β′-MgAg
functional: optB88-vdW
energy of formation: -0.27 eV per atom
expt.: formation enthalpy -9.2 kcal/mol (298 K)

rock-salt NbN
functional: r2SCAN+rVV10
energy of formation: -1.19 eV per atom
expt.: NbN (phase not stated): formation enthalpy -56.2 kcal/mol (298 K)